DFT results

ZrO2 [P42/nmc], neutral Zr vacancy, 24-atom cell by revPBE -> net spin moment of the cell 4 μB, largest spin moment on one atom 0.635 μB
monoclinic RuMoSr$_2$Ba$_2$O$_8$ [C2], Y incorporated on the Sr sublattice (site 1 of 2), substitution level 1/6 by AM05 -> net spin moment of the cell 1.001 μB, largest spin moment on one atom 0.455 μB
Cs2CuF6 [Fm-3m], Rb substituting for Cs, 25% Rb by TPSS -> net spin moment of the cell 2 μB, largest spin moment on one atom 0.496 μB
monoclinic H$_4$MnO$_2$Cl$_2$ [C2/m], Se incorporated on the Cl sublattice, substitution level 1/8 by GGA-PBEsol (remark: not the ground state) -> net spin moment of the cell 19 μB, largest spin moment on one atom 4.447 μB
rhombohedral Ga$_2$InScO$_6$ [R3], Hg incorporated on the In sublattice, substitution level 1/4 by vdW-DF2 -> net spin moment of the cell 1 μB, largest spin moment on one atom 0.133 μB
monoclinic Ge$_3$Si$_3$N$_8$ [Cc], neutral vacant N site (site 4 of 8), simulation box of 28 atoms by DFT-LDA -> net spin moment of the cell 1 μB, largest spin moment on one atom 0.306 μB
tetragonal Cd$_3$SeTe$_2$ [I-4m2], neutral vacant Cd site (next to 4 Te), simulation box of 30 atoms by GGA-PBE -> net spin moment of the cell 0.006 μB, largest spin moment on one atom 0.000 μB
cubic Zn$_4$Li$_4$As$_3$P [P-43m], neutral Li-on-Zn antisite, simulation box of 24 atoms by HSE (remark: doubtful) -> net spin moment of the cell 0.250 μB, largest spin moment on one atom 0.034 μB
monoclinic Al$_2$GaScN$_4$ [Pm], neutral N interstitial, simulation box of 32 atoms by r²SCAN -> net spin moment of the cell 1 μB, largest spin moment on one atom 0.209 μB
monoclinic BiSb$_3$Se$_3$Te$_3$ [Cm], P incorporated on the Se sublattice (site 2 of 3), substitution level 1/9 by PBE+D3 (remark: doubtful) -> net spin moment of the cell 0.000 μB, largest spin moment on one atom 0.000 μB
orthorhombic sodium selenate (Na$_2$SeO$_4$) [Fddd], neutral vacant Se site, simulation box of 28 atoms by GGA-PBE -> net spin moment of the cell 6 μB
trigonal Hg$_2$SSe [P3m1], Bi incorporated on the S sublattice (site 1 of 2), substitution level 1/8 by r²SCAN (remark: doubtful: the moment doesn't fit the electron count, so bands are partly filled on this k-mesh) -> net spin moment of the cell 0.667 μB, largest spin moment on one atom 0.122 μB